Computed values

Task: estimate the PBEsol + Landauer transport result for the hcp Ru Σ7 (21-30)[0001] symmetric tilt GB with W at the boundary (substituting for Ru, 1.64 solute atoms per nm²) (remark: the same calculation in r2SCAN missed its lab check on pure metals' clean boundaries; may not be converged).
Answer: impurity-induced excess boundary resistance (resistance × area) 0.061 fΩ m², specific resistance 0.640 fΩ m², R̄ 48.3 % and Landauer conductance divided by cross-sectional area 0.7543 ×10¹⁵ S/m²

Q: What does r²SCAN + Landauer transport give for F interstitial at the asymmetric Σ75 (3 -4 0)/(2 -11 10) grain boundary in bcc Mo (52.2°) (site ranked 16 of 129 from the most stable by a learned potential, 0.67 solute atoms per nm²) (remark: this method missed its lab check on pure metals' clean boundaries)?
A: The impurity-induced excess boundary resistance (resistance × area) is 0.013 fΩ m², the specific resistance is 0.958 fΩ m², the mean electron reflection probability for incidence from the (3 -4 0) grain is 53.4 %, the mean electron reflection probability for incidence from the (2 -11 10) grain is 52.6 % and the Landauer conductance divided by cross-sectional area is 0.5535 ×10¹⁵ S/m².

Q: What does r²SCAN + Landauer transport give for Mg at the Σ5 [001] symmetric tilt grain boundary with (310) boundary plane in fcc Cu (substituting for Cu, 2.47 solute atoms per nm²) (remark: this method missed its lab check on pure metals' clean boundaries; may not be converged)?
A: The impurity-induced excess boundary resistance (resistance × area) is -0.002 fΩ m², the specific resistance is 0.151 fΩ m², the R̄ is 14.7 % and the Landauer conductance divided by cross-sectional area is 0.9755 ×10¹⁵ S/m².